Simulation summary

Task: estimate the r2SCAN+rVV10 result for Al,P-codoped polar orthorhombic Hf0.5Zr0.5O2 (Pca2₁) with 3.12% Al and 3.12% P on the cation sites (unstressed, one Hf15Zr15AlPO64 SQS, uniform polarization inversion, polar → tetragonal → reversed polar) (remark: not checked against measurements; the tetragonal structure is distorted).
Answer: transition-state energy for polarization switching, relative to the initial polar state 49.8 meV per formula unit, energy of the switched state relative to the initial state, with the dopant sites unchanged 15.9 meV per formula unit and spontaneous polarization P_s (half the switched charge along c) 44.7 μC/cm2

Task: estimate the HSE06 on r2SCAN+rVV10 geometries result for polar orthorhombic (Pca21) Hf0.5Zr0.5O2 with Al on 3.12% of the cation sites and H on 1.56% of the anion sites (stress-free boundary conditions, one quasirandom Zr16Hf15AlO63H simulation cell, whole-cell polarization switching that swaps polar and spacer layers) (remark: not checked against measurements; may be too low, as this method's own top may lie elsewhere; another path to the same state is lower).
Answer: transition-state energy for polarization switching, relative to the initial polar state 56.6 meV per formula unit

Task: estimate the PBEsol result for polar orthorhombic (Pca21) Hf0.5Zr0.5O2 with Lu on 6.25% of the cation sites and compensating vacancies on 1.56% of the O sites ((111) film at -2% biaxial strain, one quasi-random Hf15Zr15Lu2O63 cell, uniform polarization reversal with oxygen crossing the cation planes, through Pbcm) (remark: not checked against measurements).
Answer: transition-state energy for polarization switching, relative to the initial polar state 141.7 meV per formula unit, energy of the switched state relative to the initial state, with the dopant sites unchanged 9.2 meV per formula unit and spontaneous polarization P_s (half the switched charge along c) 65.4 μC/cm2

Task: estimate the PBEsol result for wurtzite GaN co-doped with Mg (12.5% of cation sites) and Ge (12.5% of cation sites) (cell relaxed to zero stress, single Ga36Mg6Ge6N48 SQS, all units switched together via the layered hexagonal phase) (remark: not checked against measurements).
Answer: transition-state energy for polarization switching, relative to the initial polar state 391.0 meV per formula unit, energy of the switched state relative to the initial state, with the dopant sites unchanged -0.1 meV per formula unit and spontaneous polarization P_s (half the switched charge along c) 132.1 μC/cm2

Task: estimate the LDA result for Al,Nb-codoped polar orthorhombic HfO2 (Pca2₁) with 6.25% Al and 6.25% Nb on the cation sites (0% biaxially strained (001) film, disorder represented by a single Hf28Al2Nb2O64 SQS, concerted polarization flip, polar and spacer layers exchanging roles) (remark: not checked against measurements).
Answer: transition-state energy for polarization switching, relative to the initial polar state 55.0 meV per formula unit, energy of the switched state relative to the initial state, with the dopant sites unchanged 8.9 meV per formula unit and spontaneous polarization P_s (half the switched charge along c) 52.9 μC/cm2

Q: What does PBEsol give for polar orthorhombic (Pca2_1) Hf0.5Zr0.5O2, La on 3.12% of cation sites, Gd on 3.12% of cation sites, compensating O vacancies on 1.56% of O sites (stress-free boundary conditions, one quasirandom Hf15Zr15LaGdO63 simulation cell, whole-cell polarization switching that swaps polar and spacer layers) (remark: not checked against measurements)?
A: The transition-state energy for polarization switching, relative to the initial polar state is 49.2 meV per formula unit, the energy of the switched state relative to the initial state, with the dopant sites unchanged is 16.5 meV per formula unit and the spontaneous polarization P_s (half the switched charge along c) is 48.2 μC/cm2.

Task: estimate the HSE06 on r2SCAN+rVV10 geometries result for polar orthorhombic (Pca21) HfO2 with Ti on 12.5% of the cation sites (Hf28Ti4O64 SQS (one configuration), (001) film strained biaxially by -2%, collective polarization reversal, o-t-o path) (remark: not checked against measurements; the tetragonal structure is distorted).
Answer: transition-state energy for polarization switching, relative to the initial polar state 85.8 meV per formula unit

Task: estimate the r2SCAN+rVV10 result for cadmium-doped wurtzite ZnS (25% of cation sites) (cell relaxed to zero stress, single Zn36Cd12S48 SQS, lowest-energy polarization inversion path found with no imposed uniformity, 48 f.u.) (remark: not checked against measurements).
Answer: transition-state energy for polarization switching, relative to the initial polar state 81.8 meV per formula unit

Task: estimate the HSE06 on r2SCAN+rVV10 geometries result for polar orthorhombic (Pca21) Hf0.5Zr0.5O2 ((011) film at -2% biaxial strain, one quasi-random Hf16Zr16O64 cell, lowest unconstrained path found for polarization reversal in 32 formula units) (remark: not checked against measurements; the path passes a structure below both polar states).
Answer: transition-state energy for polarization switching, relative to the initial polar state 24.9 meV per formula unit

Q: What does HSE06 on r2SCAN+rVV10 geometries give for magnesium-doped wurtzite BeO (4.17% of cation sites) (cell relaxed to zero stress, single Be46Mg2O48 SQS, lowest-energy polarization inversion path found with no imposed uniformity, 48 f.u.) (remark: not checked against measurements)?
A: The transition-state energy for polarization switching, relative to the initial polar state is 46.0 meV per formula unit.

Task: estimate the r2SCAN+rVV10 result for Y,W-codoped polar orthorhombic ZrO2 (Pca2₁) with 12.5% Y and 6.25% W on the cation sites (stress-free boundary conditions, one quasirandom Zr26Y4W2O64 simulation cell, whole-cell polarization switching that swaps polar and spacer layers) (remark: not checked against measurements).
Answer: transition-state energy for polarization switching, relative to the initial polar state 21.0 meV per formula unit, energy of the switched state relative to the initial state, with the dopant sites unchanged 3.0 meV per formula unit and spontaneous polarization P_s (half the switched charge along c) 48.0 μC/cm2

Task: estimate the r2SCAN result for polar orthorhombic (Pca21) Hf0.5Zr0.5O2 with Sc on 6.25% of the cation sites and Cl on 3.12% of the anion sites (cell relaxed to zero stress, single Hf15Zr15Sc2O62Cl2 SQS, lowest-energy polarization inversion path found with no imposed uniformity, 32 f.u.) (remark: not checked against measurements).
Answer: transition-state energy for polarization switching, relative to the initial polar state 45.8 meV per formula unit

Q: What does r2SCAN+rVV10 give for the polar Pca2₁ phase of Hf0.5Zr0.5O2 with 6.25 cat.% Er and compensating vacancies on 1.56% of O sites ((001) epitaxial film, -2% biaxial strain, alloy modeled by one Hf15Zr15Er2O63 SQS, polarization reversal of 32 formula units along the lowest path found without constraints) (remark: not checked against measurements; the path passes a structure below both polar states)?
A: The transition-state energy for polarization switching, relative to the initial polar state is 29.2 meV per formula unit.

Q: What does LDA give for polar orthorhombic (Pca21) ZrO2 with Ti on 12.5% of the cation sites (uniform cation-plane-crossing switching path through Pbcm (oxygen crosses), (001) film, ε_biax = +2%, one quasirandom Zr28Ti4O64 cell) (remark: not checked against measurements)?
A: The transition-state energy for polarization switching, relative to the initial polar state is 114.3 meV per formula unit, the energy of the switched state relative to the initial state, with the dopant sites unchanged is 1.1 meV per formula unit and the spontaneous polarization P_s (half the switched charge along c) is 75.5 μC/cm2.

Task: estimate the r2SCAN result for the polar Pca2₁ phase of Hf0.5Zr0.5O2 with 6.25 cat.% Sr and compensating vacancies on 3.12% of O sites (uniform cation-plane-crossing switching path through Pbcm (oxygen crosses), (111) film, ε_biax = +2%, one quasirandom Hf15Zr15Sr2O62 cell) (remark: not checked against measurements).
Answer: transition-state energy for polarization switching, relative to the initial polar state 153.9 meV per formula unit, energy of the switched state relative to the initial state, with the dopant sites unchanged 6.0 meV per formula unit and spontaneous polarization P_s (half the switched charge along c) 73.1 μC/cm2

Q: What does HSE06 on r2SCAN+rVV10 geometries give for the polar Pca2₁ phase of HfO2 with 12.5 cat.% Gd and compensating vacancies on 3.12% of O sites ((111) epitaxial film, 0% biaxial strain, alloy modeled by one Hf28Gd4O62 SQS, polarization reversal of 32 formula units along the lowest path found without constraints) (remark: not checked against measurements)?
A: The transition-state energy for polarization switching, relative to the initial polar state is 39.3 meV per formula unit.